DFT results

| compound | case | method | remark | Hf-O bond length (min) [Å] | longest Hf-O bond distance [Å] | surface–adsorbate Hf–F bond length [Å] |
|---|---|---|---|---|---|---|
| aminated monoclinic HfO₂(001) (bridging NH₂: 3.8 nm⁻², bridging OH: 3.8 nm⁻²) | surface Hf atom (bonded to 5 O, and to F of the adsorbate; 1.4 Å below the adsorbate-free surface's top heavy atom) beside reacted WF6 (split into F5H2NW (with NH2 from the slab, on Hf and O) and F (on Hf)), surface coverage 0.95 nm⁻² | r2SCAN+rVV10 | the surface is metastable, as it has a lower form; other products may be lower | 1.95 | 2.18 | 2.08 |